Q: What does r2SCAN+rVV10 give for the reaction Si-O-H* + GaMe3 → Si-O-GaMe2* + CH4 (next cycle's ligand exchange; following O-H* + SiCl4 → O-SiCl3* + HCl and then O-SiCl3* + H2O → O-SiCl2(OH)* + HCl and then O-SiCl2(OH)* + H2O → O-SiCl(OH)2* + HCl and then O-SiCl(OH)2* + H2O → O-Si(OH)3* + HCl; the grafted Si is bonded to one O of the surface) on (101) face of α-cristobalite (SiO2) bearing 4.9 single silanols (≡Si–OH) per square nanometre (1.63 nm² supercell)?
A: The H-C distance at the transition state (a bond that the reaction forms) is 1.47 Å, the Ga-O distance at the transition state (a bond that the reaction forms) is 2.06 Å, the O-H distance at the transition state (a bond that the reaction breaks) is 1.17 Å, the Ga-C distance at the transition state (a bond that the reaction breaks) is 2.16 Å and the lower bound on the transition state's imaginary frequency is 1136 cm-1.